{"compound": "tetragonal MnO2(100) grown on tetragonal GeO2(100)", "method": "r²SCAN+rVV10", "work of separation [J m-2]": 3.22, "minimum interfacial distance [Å]": 1.90, "interface dipole potential [eV]": -0.606}
{"compound": "β-BeO2H2(001)/cubic GaSb(110) junction", "method": "r²SCAN+rVV10 with HSE06 band edges", "hole barrier from BeO2H2 into GaSb [eV]": -5.31, "electron barrier from GaSb into BeO2H2 [eV]": 1.68}
{"compound": "hexagonal MoN(10-10)/tetragonal ZrO2(001) Schottky contact", "method": "r²SCAN+rVV10 with HSE06 band edges", "remark": "this method failed a lab check: a barrier's change between two metals on one substrate", "n-type Schottky barrier [eV]": 1.38, "p-type Schottky barrier [eV]": 4.31}
{"compound": "indium(III) phosphate", "space_group": "P6_222, No. 180", "method": "r²SCAN", "strain ε of the best symmetry-retaining coincidence lattice with Si(111) [%]": 19.3, "minimum matching area on Si(111) within 2% lattice mismatch [Å²]": 244, "lattice mismatch strain with Si(111) for the best simple match that retains symmetry [%]": 21.0, "in-plane strain for the best simple epitaxial match to the silicon (111) substrate [%]": 21.0}
{"compound": "Pt3Bi deposited on Al2O3", "method": "r²SCAN with HSE06 band edges", "remark": "a learned potential made the glass; doubtful", "p-type Schottky barrier [eV]": 3.88}
{"compound": "cubic LuS(100) grown on tetragonal XeIF7(001)", "method": "r²SCAN+rVV10", "remark": "this method failed a lab check: work of separation", "work of separation [J m-2]": 5.07}
{"compound": "Ti3Tc deposited on ZrO2", "method": "r²SCAN", "remark": "a learned potential made the glass", "vacuum work function of the electrode cleaved from the insulator [eV]": 3.64, "rigid work of separation [J m-2]": 4.21}
{"compound": "Im-3m Nb(110) on Pnma CuSbS2(001)", "method": "r²SCAN+rVV10 with HSE06 band edges", "remark": "this method failed a lab check: a barrier's change between two metals on one substrate", "n-type Schottky barrier [eV]": 0.907, "p-type Schottky barrier [eV]": 0.732}